CsCdIBr2 (P4/mmm), temperature: 600, bands: hse06, doping: 21; Boltzmann transport at a constant relaxation time (r2SCAN's bands fitted to HSE06's, with spin-orbit coupling); doping-optimized n-type power factor at 600 K for a 10 fs scattering time 4.6 μW/(cm K²); maximum n-type power factor along the best axis at 600 K (τ = 10 fs) 5.4 μW/(cm K²); best-to-worst-axis S²σ ratio at 600 K, at the electron concentration that maximises the best-axis S²σ 1.3; thermopower at 600 K for hole doping of 10²¹ cm⁻³ within the constant scattering time approximation 129 μV K⁻¹; inertial (conductivity) effective mass at 10²¹ holes/cm³ and 600 K 1.50 m_0; Nv*K* (p = 10²¹ cm⁻³, T = 600 K) 2.1
CdO2Sr (I41/amd); Boltzmann transport at a constant relaxation time (r2SCAN's bands fitted to HSE06's, with spin-orbit coupling); doping-optimized n-type power factor at 600 K for a 10 fs scattering time 6.5 μW/(cm K²); maximum n-type power factor along the best axis at 600 K (τ = 10 fs) 8.2 μW/(cm K²); power factor S²σ at optimal hole doping at 600 K for a relaxation time of 10 fs 113.9 μW/(cm K²); (S²σ)_max for hole doping along the highest-PF axis (CRTA, τ = 10 fs, T = 600 K) 158.5 μW/(cm K²); inertial (conductivity) effective mass at 10²¹ holes/cm³ and 600 K 1.32 m_0; thermopower at 600 K for hole doping of 10²¹ cm⁻³ within the constant scattering time approximation 231 μV K⁻¹
P4Se3 (Pnma); Boltzmann transport at a constant relaxation time (r2SCAN's bands fitted to HSE06's, with spin-orbit coupling); doping-optimized n-type power factor at 600 K for a 10 fs scattering time 12.5 μW/(cm K²); maximum n-type power factor along the best axis at 600 K (τ = 10 fs) 18.2 μW/(cm K²); power factor S²σ at optimal hole doping at 600 K for a relaxation time of 10 fs 12.0 μW/(cm K²); (S²σ)_max for hole doping along the highest-PF axis (CRTA, τ = 10 fs, T = 600 K) 20.4 μW/(cm K²); conductivity effective mass m*c at 600 K for an electron concentration of 10²¹ cm⁻³ 2.88 m_0; n-type Seebeck coefficient S (CRTA, n = 10²¹ cm⁻³, T = 600 K) -106 μV K⁻¹
RuAl2 (I4/mmm); Boltzmann transport at a constant relaxation time (r2SCAN's bands fitted to HSE06's, with spin-orbit coupling); doping-optimized n-type power factor at 600 K for a 10 fs scattering time 89.5 μW/(cm K²); maximum n-type power factor along the best axis at 600 K (τ = 10 fs) 108.3 μW/(cm K²); power factor S²σ at optimal hole doping at 600 K for a relaxation time of 10 fs 42.0 μW/(cm K²); (S²σ)_max for hole doping along the highest-PF axis (CRTA, τ = 10 fs, T = 600 K) 53.0 μW/(cm K²); S (undoped, T = 600 K) 256 μV K⁻¹; electron m*_cond at n = 10²⁰ cm⁻³ and 600 K 0.90 m_0